DFT results

We ran HISS on a (V_O + 2F) defect near the interface of Al<sub>2</sub>O<sub>3</sub> with the Al<sub>0.25</sub>Ga<sub>0.75</sub>N(0001) substrate (0.8 Å into amorphous Al<sub>2</sub>O<sub>3</sub> from interface 1 (Ga face, (0001), of Al<sub>0.25</sub>Ga<sub>0.75</sub>N)) (remark: one site in one model; a nearby site is lower; a lower state of another sort isn't counted; a lower structure may be missing; not checked against measurements) and found that its binding energy relative to 2 free F atoms (positive if bound), Fermi level at the VBM of Al<sub>0.25</sub>Ga<sub>0.75</sub>N is 4.70 eV and its energy to remove 2 F atoms to the free-atom limit, Fermi level at the Al<sub>0.25</sub>Ga<sub>0.75</sub>N midgap is 9.29 eV.